DFT results

* Co₂GeSi (No. 4), ε_[100] = +3%, uniaxial: DFT (PBE) E_strain 6.176 meV atom⁻¹, uniaxial stress (+ tensile, − compressive) 5.491 GPa
* Zn₃CdO₄ (No. 6), -1.5% (001) biaxial strain: DFT (r2SCAN) (remark: doubtful: it includes the strain energy of another functional's geometry) E_strain -3.967 meV atom⁻¹
* In₇PAs₃Sb₃ (No. 44), -3% (001) biaxial strain: PET-OMAD-S (machine-learned potential) E_strain 10.70 meV atom⁻¹, average in-plane stress (σxx + σyy)/2 (tensile > 0) -1.911 GPa
* PtSnSe₄, freestanding sheet, -2% in-plane biaxial strain: PET-MAD-S 1.6 (machine-learned potential) E_strain 9.248 meV atom⁻¹, avg. in-plane σ2D (tension > 0) -1.830 N/m